PBE predicts that scandium aluminum nitride (Sc5AlN6) [P31m] has a ΔEf of -1.68 eV atom⁻¹. LDA predicts that scandium cobalt silicide (ScCoSi) [Pnma] has a ΔEf of -0.96 eV atom⁻¹. r2SCAN predicts that a sheet of TaSnSe4 [P2/m] (1 layer) (remark: doubtful: it includes the strain energy of another functional's geometry) has a ΔEf of -0.62 eV atom⁻¹. PET-OMat-S (machine-learned potential) predicts that Ti2HfCN2 [Immm] has a ΔEf of -1.51 eV atom⁻¹. r2SCAN+rVV10 predicts that SnHfGeSiO8 [Pm] (remark: doubtful: it includes the strain energy of another functional's geometry) has a ΔEf of -2.61 eV atom⁻¹. MACE-MPA-0+D3(BJ) (machine-learned potential) predicts that ordered InSe0.5S0.5 [Pmn21] has a ΔEf of -0.56 eV atom⁻¹. MACE-MPA-0 (machine-learned potential) predicts that cobalt platinum silicide (CoPtSi4) [R-3m] has a ΔEf of -0.46 eV atom⁻¹. r2SCAN gives tin lead germanide (SnPbGe2) [Pm] a ΔEf of 0.17 eV atom⁻¹. PBE predicts that intermetallic Ta8CoNi3 [P422] has a ΔEf of -0.24 eV atom⁻¹. LDA gives cobalt monoboride [Pnma] a ΔEf of -0.47 eV atom⁻¹. PBE predicts that Cd2Zn6SeS5Te2 [Cmm2] has a ΔEf of -0.63 eV atom⁻¹. SevenNet-0 (machine-learned potential) gives scandium gallium oxide (ScGa3O6) [R3] a ΔEf of -2.26 eV atom⁻¹. MACE-MPA-0 (machine-learned potential) gives BaSrInTaO6 [I4/mmm] a ΔEf of -2.76 eV atom⁻¹. PBE gives Cs3KTa2Cl12 [P-4m2] a ΔEf of -1.67 eV atom⁻¹. rev-vdW-DF2 gives Si2WGeO8 [I-42m] a ΔEf of -2.00 eV atom⁻¹. revTPSS gives ordered Ge1.5Si1.5N4 [Imm2] (remark: doubtful: it includes the strain energy of another functional's geometry) a ΔEf of -0.50 eV atom⁻¹. r2SCAN predicts that barium manganese antimonide (BaMn2Sb2) [I4/mmm] (remark: not the ground state; doubtful: it includes the strain energy of another functional's geometry) has a ΔEf of -0.55 eV atom⁻¹. PET-MAD-S 1.6 (machine-learned potential) predicts that dicalcium stannide [P63/mmc] has a ΔEf of -0.75 eV atom⁻¹. MS2 predicts that sodium lithium hydride (NaLi2H3) [P-3m1] (remark: doubtful: it includes the strain energy of another functional's geometry) has a ΔEf of -0.40 eV atom⁻¹. r2SCAN gives iron titanium sulfide (FeTi2S4) [C2/m] (remark: doubtful: it includes the strain energy of another functional's geometry) a ΔEf of -1.22 eV atom⁻¹. LDA gives nickel diantimonide [Pnnm] a ΔEf of -0.15 eV atom⁻¹. When it is measured, the formation enthalpy is -74.1 kJ/mol (ε). r2SCAN gives In4PAs2Sb [Cmmm] a ΔEf of -0.10 eV atom⁻¹. r2SCAN+rVV10 predicts that wurtzite InAs [P63mc] (remark: doubtful: it includes the strain energy of another functional's geometry) has a ΔEf of -0.35 eV atom⁻¹. As measured, InAs (F-43m) has a formation enthalpy of -13.9 kcal/mol (298 K, hot-zone calorimetry). rev-vdW-DF2 predicts that In3GaSe3S [Cm] has a ΔEf of -0.51 eV atom⁻¹. r2SCAN gives cadmium magnesium tungsten oxide (CdMgW2O8) [P2] (remark: doubtful: it includes the strain energy of another functional's geometry) a ΔEf of -2.35 eV atom⁻¹. PBEsol gives intermetallic Hf4Ta3NbRe4 [P2/m] a ΔEf of -0.33 eV atom⁻¹. PBEsol predicts that Cs4Pb4Br11Cl [Pm] has a ΔEf of -1.44 eV atom⁻¹. PBEsol gives titanium cobalt silicide (TiCoSi) [Pnma] a ΔEf of -0.89 eV atom⁻¹. PBE gives yttrium scandium indium nitride (YSc3InN5) [I4mm] (remark: doubtful: it includes the strain energy of another functional's geometry) a ΔEf of -1.41 eV atom⁻¹. PBE gives intermetallic CuPt3Al12 [Im-3m] a ΔEf of -0.36 eV atom⁻¹. SevenNet-l3i5 (machine-learned potential) predicts that intermetallic Sr2Li2AlSn [P63mc] has a ΔEf of -0.31 eV atom⁻¹. PBEsol gives ordered SnSe1.75S0.25 [R3m] a ΔEf of -0.35 eV atom⁻¹.